Calculated properties

Li₂UO₄ (lithium uranate) (I4/mmm) / r2SCAN / m_h* (harmonic average over directions): 3.327 m_0
C₅FeO₅ (C2/c), at a pressure of 8 GPa / HSE06+D3 (remark: doubtful) / m_h* (harmonic average over directions): 4.953 m_0
Mg4SSe2Te (C2) / r2SCAN (remark: doubtful) / m_h* (harmonic average over directions): 1.331 m_0
AuPS2 (Pm) / rev-vdW-DF2 (remark: doubtful) / m_h* (harmonic average over directions): 0.848 m_0